## Sr2YPdO6 (space group P21/c, #14)
r²SCAN results
electrons per atom (filled shells, Y 4d): 1.3
band centre from the Fermi level (filled shells, Y 4d): -2.40 eV
electrons per atom (filled shells, Pd 4d): 7.6
band centre from the Fermi level (filled shells, Pd 4d): -4.23 eV
electrons per atom (filled shells, O 2p): 5.0
band centre from the Fermi level (filled shells, O 2p): -1.87 eV

## Y2Cr2Ge2C (space group C2/m)
r²SCAN results
mean spins with what they induce (Cr): 2.33 μB

## Pd8AgBi2 (space group C2/m)
r²SCAN results
absorption of a small sphere in water (400 to 700 nm): 17 μm²/μm³
absorption of a small sphere in water (700 to 1350 nm): 4.5 μm²/μm³

## Zr7S12 (space group P-1)
r²SCAN results
elastic constant (C45): -0.7 GPa
elastic constant (C46): -0.1 GPa
elastic constant (C56): -0.5 GPa

## FePd8 (space group I4/mmm, #139)
r²SCAN results
mean Bader charge (Fe): 0.90 e
mean Bader charge (Pd): -0.11 e

## PdZn2 (space group C2/c, #15)
r²SCAN results
interband ε2 (3 eV): 10
interband ε2 (5 eV): 6.9

## La2AgAu3In4 (space group P-4m2, #115)
r²SCAN results
interband ε2 (0.5 eV): 56
interband ε2 (0.75 eV): 33
interband ε2 (1 eV): 22
interband ε2 (1.25 eV): 17
interband ε2 (1.5 eV): 20
interband ε2 (2 eV): 14

## Ag3(SeO4)F (space group P-43m, #215)
r2SCAN + SOC results
valence spin splitting: 0.00 meV
conduction spin splitting: 0.00 meV

## Y3Cu2Si3 (space group Cmcm)
r²SCAN results
absorption of a small sphere in water (400 to 700 nm): 19 μm²/μm³
absorption of a small sphere in water (700 to 1350 nm): 6.7 μm²/μm³

## Sm5Si3C (space group P63/mcm, #193)
r²SCAN results
density: 6.53 g/cm³

## Ba3PdPt (space group C2/m)
r²SCAN results
remark: metallic, and in good metals electrons carry most of the heat
bulk over shear modulus: 2.20
longitudinal sound speed: 2.38 km/s
transverse sound speed: 1.26 km/s
mean sound speed: 1.41 km/s
Debye temperature: 124 K
minimum lattice thermal conductivity: 0.24 W/(m K)

## barium phosphate (space group P21/c, #14)
r2SCAN shifted to the HSE06 gap results
refractive index at 589 nm (at 46° from a): 1.58
refractive index at 589 nm (at 14° from c): 1.60
refractive index at 589 nm (along b): 1.61
lab value: Ba3(PO4)2 (R-3m): refractive index = 1.514 (at 589 nm, least principal value)